InNi$_{2}$Y$_{2}$ in P4/mbm, No. 127
functional: r2SCAN meta-GGA
average volume per atom: 20 A^3/atom

Ca$_{7}$Hf$_{12}$O$_{32}$Sn in Cm, No. 8
functional: r2SCAN meta-GGA
B$_{0}$: 121 GPa

CoFe$_{2}$Lu(10$\bar{1}$4) slab in R$\bar{3}$m, No. 166
functional: r2SCAN meta-GGA
E$_{vac}$ − E$_{F}$: 3.4 eV

CaO (calcia)
functional: r2SCAN+U, scaled to measurement
r2SCAN+U-derived photon energy of Mn(II) emission: 2.02 eV